Computed values

- Sb2STe2 in R3m, sheet, 2 layers: PET-OMAD-S+D3(BJ) (machine-learned potential) energy of cleavage 0.81 J m-2
- monoclinic Se₄SnTa in P2/m, 2D form, 2-layer: LDA (remark: doubtful: it includes the strain energy of another functional's geometry) energy of cleavage 0.35 J m-2
- monoclinic GeSe₂Sn in P2₁/m, 2D form, 1-layer-thick film: rev-vdW-DF2 (remark: doubtful) energy of cleavage 0.46 J m-2
- rhombohedral BiGeInTe₄ in R3m, 2D form, 2-layer: rev-vdW-DF2 energy of cleavage 0.38 J m-2
- hexagonal TaSe₂ (tantalum diselenide) in P6₃/mmc, 2D form, 2-layer: optB86b-vdW energy of cleavage 0.44 J m-2
- WMoO6 in Pm, sheet, 1 layer: rev-vdW-DF2 energy of cleavage 0.30 J m-2
- PdNb2S3Se3 in Cm, sheet, 2 layers: PBE+D3(BJ) energy of cleavage 0.55 J m-2
- trigonal Ga₂SeTe in P3̄m1, 2D form, 1-layer-thick film: PBE+D3(BJ) energy of cleavage 0.30 J m-2
- hexagonal SiC (silicon carbide) in P6̄m2, 2D form, 1-layer-thick film: LDA energy of cleavage 0.29 J m-2
- rhombohedral Ag₂Cl₆Re in R3̄, 2D form, 2-layer: rev-vdW-DF2 energy of cleavage 0.28 J m-2
- gamma-gallium(II) selenide, 2D form, 1-layer-thick film: PBEsol+D3(BJ) energy of cleavage 0.47 J m-2
- GaTeCl in Pnnm, sheet, 2 layers: PBE+D3(BJ) energy of cleavage 0.27 J m-2
- r-BN in R3m, sheet, 4 layers: rev-vdW-DF2 energy of cleavage 0.39 J m-2
- monoclinic Hf₄Se₁₀Zr in C2/m, 2D form, 2-layer: MACE-MPA-0+D3(BJ) (machine-learned potential) energy of cleavage 0.47 J m-2
- beta-zirconium nitride chloride, 2D form, 2-layer: SevenNet-0+D3(BJ) (machine-learned potential) energy of cleavage 0.28 J m-2
- rhombohedral GaSbTe₃ in R3m, 2D form, 3-layer: PBE+D3(BJ) energy of cleavage 0.55 J m-2